First-principles data

crystal  symmetry  case  theory  energy above the competing phase assemblage with the Perdew-Burke-Ernzerhof functional [meV/atom]
SnCu$_2$Tl$_2$S$_4$  Ibam  compare: mixture  PBE against the same mixture  43
K8Li8Cd3S11  I-4m2  compare: mixture  PBE against the same mixture  38
IrTeBr  P6$_3$mc  compare: mixture  PBE against the same mixture  40
ThCs$_2$Br$_6$  Fm$\bar{3}$m  compare: mixture  PBE against the same mixture  -110